DFT (PBEsol) run on Ge7STe6 [R-3m] finished: C44 = 67.05 GPa, ν_VRH = 0.194, longitudinal wave speed c_L in a polycrystal = 4.302 km/s, speed of sound (shear waves, polycrystal) = 2.651 km/s, Debye temperature (elastic) = 299.1 K
MACE-MPA-0 (machine-learned potential) run on SrNiAuGa [R3m] finished: C44 = 15.98 GPa, ν_VRH = 0.310, longitudinal wave speed c_L in a polycrystal = 3.253 km/s, speed of sound (shear waves, polycrystal) = 1.707 km/s, Debye temperature (elastic) = 201.7 K
PET-OMat-S (machine-learned potential) run on PdAl4Si [P4/mmm] finished: C44 = 41.43 GPa, ν_VRH = 0.364, longitudinal wave speed c_L in a polycrystal = 5.782 km/s, speed of sound (shear waves, polycrystal) = 2.670 km/s, Debye temperature (elastic) = 343.4 K
PET-MAD-S 1.6 (machine-learned potential) run on tetragonal NbAlC [P4/nmm, No. 129] (remark: doubtful: the cell is unstable against strain in DFT) finished: C44 = 79.70 GPa, ν_VRH = 0.298, longitudinal wave speed c_L in a polycrystal = 7.352 km/s, speed of sound (shear waves, polycrystal) = 3.946 km/s, Debye temperature (elastic) = 561.0 K
DFT (PBEsol) run on rhombohedral BaIn2P2 [R-3m, No. 166] finished: C44 = 32.76 GPa, ν_VRH = 0.246, longitudinal wave speed c_L in a polycrystal = 4.306 km/s, speed of sound (shear waves, polycrystal) = 2.500 km/s, Debye temperature (elastic) = 274.3 K
PET-OMAD-S (machine-learned potential) run on ScTiZn [P4/nmm] finished: C44 = 66.90 GPa, ν_VRH = 0.291, longitudinal wave speed c_L in a polycrystal = 5.220 km/s, speed of sound (shear waves, polycrystal) = 2.835 km/s, Debye temperature (elastic) = 360.9 K
PET-MAD-S 1.6 (machine-learned potential) run on rhombohedral MoSiC2 [R3m, No. 160] finished: C44 = 81.96 GPa, ν_VRH = 0.283, longitudinal wave speed c_L in a polycrystal = 8.189 km/s, speed of sound (shear waves, polycrystal) = 4.505 km/s, Debye temperature (elastic) = 662.2 K
SevenNet-0 (machine-learned potential) run on tetragonal ErIrSi3 [I4mm, No. 107] finished: C44 = 26.59 GPa, ν_VRH = 0.403, longitudinal wave speed c_L in a polycrystal = 4.364 km/s, speed of sound (shear waves, polycrystal) = 1.761 km/s, Debye temperature (elastic) = 230.8 K
HSEsol run on HfRuCoZn [F-43m] finished: C44 = 83.56 GPa, ν_VRH = 0.330, longitudinal wave speed c_L in a polycrystal = 4.998 km/s, speed of sound (shear waves, polycrystal) = 2.516 km/s, Debye temperature (elastic) = 349.1 K
PET-OMAD-S (machine-learned potential) run on trigonal Al3PAs2 [P3m1, No. 156] finished: C44 = 32.31 GPa, ν_VRH = 0.280, empirical Vickers hardness estimate = 5.610 GPa, longitudinal wave speed c_L in a polycrystal = 6.084 km/s, speed of sound (shear waves, polycrystal) = 3.362 km/s, Debye temperature (elastic) = 397.8 K
DFT (PBEsol) run on tetragonal Ba2Sr2Ca4Si3Ge [I4mm, No. 107] finished: C44 = 12.96 GPa, ν_VRH = 0.272, longitudinal wave speed c_L in a polycrystal = 4.098 km/s, speed of sound (shear waves, polycrystal) = 2.292 km/s, Debye temperature (elastic) = 240.7 K
DFT (PBEsol) run on cubic NbMo3 [Fm-3m, No. 225] finished: C44 = 90.09 GPa, ν_VRH = 0.310, longitudinal wave speed c_L in a polycrystal = 6.369 km/s, speed of sound (shear waves, polycrystal) = 3.342 km/s, Debye temperature (elastic) = 443.5 K
PET-OMat-S (machine-learned potential) run on hexagonal SrMg3Cu2 [P6/mmm, No. 191] finished: C44 = 27.38 GPa, ν_VRH = 0.281, longitudinal wave speed c_L in a polycrystal = 4.290 km/s, speed of sound (shear waves, polycrystal) = 2.369 km/s, Debye temperature (elastic) = 279.2 K
PET-MAD-S 1.6 (machine-learned potential) run on tetragonal LaZnGa2Al4 [P4/mmm, No. 123] finished: C44 = 40.71 GPa, ν_VRH = 0.293, longitudinal wave speed c_L in a polycrystal = 5.161 km/s, speed of sound (shear waves, polycrystal) = 2.792 km/s, Debye temperature (elastic) = 347.9 K
MACE-MPA-0 (machine-learned potential) run on Mg2PbSiP4 [I-4] finished: C44 = 24.98 GPa, ν_VRH = 0.358, longitudinal wave speed c_L in a polycrystal = 5.056 km/s, speed of sound (shear waves, polycrystal) = 2.377 km/s, Debye temperature (elastic) = 275.6 K
MACE-MPA-0 (machine-learned potential) run on rhombohedral Lu2PtAl3 [R-3m, No. 166] finished: C44 = 67.82 GPa, ν_VRH = 0.257, longitudinal wave speed c_L in a polycrystal = 4.548 km/s, speed of sound (shear waves, polycrystal) = 2.601 km/s, Debye temperature (elastic) = 324.4 K
DFT (PBEsol) run on trigonal MgAu2ZnSn [P3m1, No. 156] finished: C44 = 11.80 GPa, ν_VRH = 0.385, longitudinal wave speed c_L in a polycrystal = 3.272 km/s, speed of sound (shear waves, polycrystal) = 1.417 km/s, Debye temperature (elastic) = 176.8 K
DFT (PBEsol) run on tetragonal Ba3VSe5 [I4/mcm, No. 140] finished: C44 = 28.82 GPa, largest single-site spin moment (m_max) = 0.893 Bohr magnetons, ν_VRH = 0.268, longitudinal wave speed c_L in a polycrystal = 3.451 km/s, speed of sound (shear waves, polycrystal) = 1.942 km/s, Debye temperature (elastic) = 209.6 K
SevenNet-0 (machine-learned potential) run on tetragonal ScTaP2 [P4/mmm, No. 123] finished: C44 = 22.20 GPa, ν_VRH = 0.372, longitudinal wave speed c_L in a polycrystal = 5.371 km/s, speed of sound (shear waves, polycrystal) = 2.421 km/s, Debye temperature (elastic) = 316.1 K
PET-MAD-S 1.6+D3(BJ) (machine-learned potential) run on rhombohedral CsRb2InI6 [R3, No. 146] finished: C44 = 5.56 GPa, ν_VRH = 0.344, longitudinal wave speed c_L in a polycrystal = 2.028 km/s, speed of sound (shear waves, polycrystal) = 0.990 km/s, Debye temperature (elastic) = 90.23 K
DFT (PBEsol) run on tetragonal TiTa2Cr [P4/mmm, No. 123] finished: C44 = -10.36 GPa
DFT (PBEsol) run on rhombohedral HgGa4As4Se [R3m, No. 160] finished: C44 = 30.50 GPa, ν_VRH = 0.271, longitudinal wave speed c_L in a polycrystal = 4.305 km/s, speed of sound (shear waves, polycrystal) = 2.413 km/s, Debye temperature (elastic) = 278.4 K
DFT (PBEsol) run on Ta4NbWC3 [P3m1] finished: C44 = 131.9 GPa, ν_VRH = 0.271, longitudinal wave speed c_L in a polycrystal = 5.765 km/s, speed of sound (shear waves, polycrystal) = 3.233 km/s, Debye temperature (elastic) = 450.9 K
MACE-MPA-0 (machine-learned potential) run on LiLu2NbO6 [R3] finished: C44 = 55.99 GPa, ν_VRH = 0.245, longitudinal wave speed c_L in a polycrystal = 4.921 km/s, speed of sound (shear waves, polycrystal) = 2.858 km/s, Debye temperature (elastic) = 401.3 K